Calculated properties

Formula, Symmetry, Functional, Remark, Result
Mo-Pt compound MoPt₂, I4/mmm, r2SCAN meta-GGA, -, mean Bader charge on molybdenum atoms 0.97 e; mean Bader charge on platinum atoms -0.48 e
cerium rhenium hydride CeReH₉, P6₃/mmc, r2SCAN meta-GGA, -, absorptance averaged over the solar spectrum in the opaque limit 79 %; visible transmittance T_vis at a film thickness of 10 nm 86 %; hyperbolic bandwidth 0.00 eV; absorptive part ε2 of the interband dielectric function averaged from 800 to 2500 nm 7.3
Ba5Sn3, I4/mcm, r2SCAN meta-GGA, -, absorptance averaged over the solar spectrum in the opaque limit 58 %; visible transmittance T_vis at a film thickness of 10 nm 34 %; hyperbolic bandwidth 0.00 eV; absorptive part ε2 of the interband dielectric function averaged from 800 to 2500 nm 11
C₂H₁₂N₂O₁₆S₃U₂, P1, r2SCAN+rVV10, -, conduction-band density-of-states effective mass 28 mₑ; conduction-band effective DOS at room temperature 3.8e+21 cm^-3; ΔE to next CB 0.01 eV; hole effective mass 47 mₑ; in-plane effective mass of holes 45 mₑ; hole density-of-states effective mass 11 mₑ
yttrium gold oxide Y₂AuO₄, I4/mmm, r2SCAN meta-GGA, -, unscreened plasma energy of the conduction electrons 4.07 eV; lowest principal unscreened plasma frequency 0.01 eV; lowest-energy plasmon 2.10 eV; onset of interband transitions 3.26 eV; width Δ(ħω) of the transparency band above the plasmon 1.16 eV; absorptance averaged over the solar spectrum in the opaque limit 55 %
sodium tungsten chloride NaWCl₆, C2/c, r2SCAN+U+rVV10, -, electron effective mass m* 2.50 mₑ
CsNiS, C2/m, r2SCAN+rVV10, -, density of electronic states at εF 0.29 per eV per atom
SrEuHf2O6, Cmmm, r2SCAN meta-GGA, -, conduction-band density-of-states effective mass 0.56 mₑ; conduction-band effective DOS at room temperature 1.1e+19 cm^-3; E(next same-spin CB) − E(lowest CB) 0.04 eV; hole density-of-states effective mass 22 mₑ; effective density of states in the valence band at room temperature 2.6e+21 cm^-3; energy separation to the next valence band of the same spin 0.03 eV
terbium zirconium nickel arsenide Tb₅Zr₃Ni₁₆As₁₂, P-62m, r2SCAN meta-GGA, -, number of electrons in occupied 4s states per As atom 1.5; band center ε_4s − EF of occupied As states -12.41 eV; number of electrons in occupied 4p states per As atom 3.9; band center ε_4p − EF of occupied As states -4.69 eV
manganese tantalum oxide MnTa₂O₆, P2/c, r2SCAN+U, -, maximum integrated spin magnetization within an atomic sphere 4.18 Bohr magnetons; energy of the lowest competing magnetic order relative to the lowest altermagnetic order -1.2 meV per magnetic atom
HI₈, P-1, r2SCAN+rVV10, -, formation energy 0.08 eV/atom
Mg-Ni-Sn compound Mg₂NiSn, P6₃/mmc, r2SCAN meta-GGA, -, interband ε2 at 3 eV 15; interband ε2 at 5 eV 6.9
Y-Ni-Sn compound Y₄Ni₃Sn, Pmm2, r2SCAN meta-GGA, "metallic, and in good metals electrons carry most of the heat", "Pugh's ratio B/G 3.81; speed of sound (longitudinal) 4.04 km/s; shear wave velocity 1.78 km/s; vm 2.01 km/s; Debye temperature 213 K; κph,min 0.54 W/(m·K)"
CaCe₂RhPt₂Pb₃, Amm2, r2SCAN meta-GGA, -, Pb 6p projected DOS at the Fermi level (states/eV per Pb atom) 0.36
Mn-Au compound MnAu₂, I4/mmm, r2SCAN meta-GGA, -, slope of ln(magnetic moment) vs. ln(volume) 0.31; bulk modulus B 128 GPa
Cs3SnF7, P4/mbm, r2SCAN meta-GGA, -, effective mass of conduction electrons within the a–b plane 0.68 mₑ; electron effective mass me* along the c direction 0.69 mₑ
strontium platinum germanide SrPtGe, P-6m2, r2SCAN meta-GGA, -, electric field gradient Vzz at Sr -4.45 ×10²¹ V/m²; strontium electric field gradient (EFG) asymmetry parameter 0.00; magnitude of the Sr quadrupole coupling constant 32.8 MHz; highest zero-field quadrupole resonance frequency of the Sr nuclei 5.47 MHz; electric field gradient Vzz at Ge 7.15 ×10²¹ V/m²; germanium electric field gradient (EFG) asymmetry parameter 0.00
AuAl5Te8, P-42m, r2SCAN+rVV10, -, effective mass of conduction electrons within the a–b plane 0.44 mₑ; electron effective mass me* along the c direction 0.70 mₑ
KTlCo2Cl6, C2/c, r2SCAN+U+rVV10, -, average Bader volume of K 20.0 Å^3; average Bader volume of Tl 32.3 Å^3; average Bader volume of Co 13.1 Å^3; average Bader volume of Cl 33.7 Å^3
NH₅VSe₂O₇, P2₁/m, r2SCAN+U, -, C44 9.6 GPa; C55 20.1 GPa; C66 25.2 GPa; C15 -6.6 GPa; C25 -8.7 GPa; C35 -5.9 GPa
nickel beryllium silicide Ni₄Be₃Si, R-3m, r2SCAN meta-GGA, -, 450 nm reflectance 45 %; 550 nm reflectance 53 %; 633 nm reflectance 56 %; 650 nm reflectance 57 %
TiTa14Ru, Cmmm, r2SCAN meta-GGA, -, atomic volume 17.6 Å^3/atom
RbKGeSe₂S, C2/m, r2SCAN+rVV10, -, nearest-neighbour bond length d(Ge–S) 2.16 angstrom; nearest-neighbour bond length d(Ge–Se) 2.29 angstrom; nearest-neighbour bond length d(K–S) 3.12 angstrom; nearest-neighbour bond length d(Rb–S) 3.34 angstrom
rubidium neptunium plutonium sulfide Rb₃NpPu₂S₆, C2/m, r2SCAN+rVV10, -, nearest-neighbour bond length d(Np–S) 2.82 angstrom; nearest-neighbour bond length d(Pu–S) 2.82 angstrom; nearest-neighbour bond length d(Rb–S) 3.33 angstrom